Calculated properties

According to r2SCAN, Ga5Al2N5AsP in Cm has a mean bond length at the P site for 4-fold coordination of 2.285 angstrom and a mean bond length at the As site for 4-fold coordination of 2.345 angstrom. According to r2SCAN, Ga3AlP2NAs in Pm has a mean bond length at the P site for 4-fold coordination of 2.336 angstrom and a mean bond length at the N site for 4-fold coordination of 2.069 angstrom. According to HSE06, VNb2In4PO16 in #44 has a mean bond length at the P site for 4-fold coordination of 1.552 angstrom. At the r2SCAN level, InGa4P3NSb in Cm shows a mean bond length at the P site for 4-fold coordination of 2.405 angstrom and a mean bond length at the N site for 4-fold coordination of 2.126 angstrom. At the r2SCAN level, ordered BeSiAs0.5P1.5 in #6 shows a mean bond length at the P site for 4-fold coordination of 2.239 angstrom and a mean bond length at the As site for 4-fold coordination of 2.240 angstrom. At the PBEsol level, ordered RbBe4As2.5P0.5 in #10 shows a mean bond length at the P site for 4-fold coordination of 2.330 angstrom and a mean bond length at the As site for 4-fold coordination of 2.267 angstrom. At the r2SCAN level, AlGa2InPN3 in #8 shows a mean bond length at the P site for 4-fold coordination of 2.274 angstrom and a mean bond length at the N site for 4-fold coordination of 2.049 angstrom. According to r2SCAN, Co4As3PS4 in #8 has a mean bond length at the P site for 4-fold coordination of 2.243 angstrom and a mean bond length at the As site for 4-fold coordination of 2.310 angstrom. According to HSE06, Cu2Ga6AsP3Te4 in Fmm2 has a mean bond length at the P site for 4-fold coordination of 2.407 angstrom. According to r2SCAN, Ag6AsPSe8 in #6 has a mean bond length at the P site for 4-fold coordination of 2.236 angstrom and a mean bond length at the As site for 4-fold coordination of 2.356 angstrom. According to r2SCAN, ordered CdSnAs0.5P1.5 in #42 has a mean bond length at the P site for 4-fold coordination of 2.552 angstrom. According to PBEsol, ordered CdGeAs0.75P1.25 in #8 has a mean bond length at the P site for 4-fold coordination of 2.453 angstrom and a mean bond length at the As site for 4-fold coordination of 2.558 angstrom. According to r2SCAN, ordered In0.6Ga0.4As0.5P0.3Sb0.2 in #8 has a mean bond length at the P site for 4-fold coordination of 2.497 angstrom and a mean bond length at the As site for 4-fold coordination of 2.581 angstrom. According to HSE06, ordered Li3AcAs0.5P1.5 in #8 has a mean bond length at the P site for 4-fold coordination of 2.586 angstrom and a mean bond length at the As site for 4-fold coordination of 2.616 angstrom. At the r2SCAN level, ordered CdSnAs1.5P0.5 in #42 shows a mean bond length at the P site for 4-fold coordination of 2.556 angstrom. According to HSE06, Cu4Ag2AsPS8 in #6 has a mean bond length at the P site for 4-fold coordination of 2.061 angstrom and a mean bond length at the As site for 4-fold coordination of 2.191 angstrom.